First-principles data

We ran r2SCAN on HfZrNiCu [Amm2] and found that its magnetisation is 0.079 T and its spin polarisation at Fermi level is 26 %. When Cs₂LiNiBr₆ [P3̄m1] is calculated with r2SCAN+U+rVV10, the magnetisation is 0.039 T and the spin polarisation at Fermi level is 93 %. When Tl₂AgNpBr₈ [P2/m] is calculated with r2SCAN+U, the magnetisation is 0.085 T and the spin polarisation at Fermi level is 1 %. When ZrNb4Mn5 [P4/mmm] is calculated with r2SCAN, the magnetisation is 0.35 T and the spin polarisation at Fermi level is -9 %.